Computed values

## CH3CH2CH3/Mo(111) adsorption system
rev-vdW-DF2 results
remark: this method missed its lab check
adsorption energy (negative if bound): -0.40 eV
formation energy (against CH4(g) and H2(g)): 0.93 eV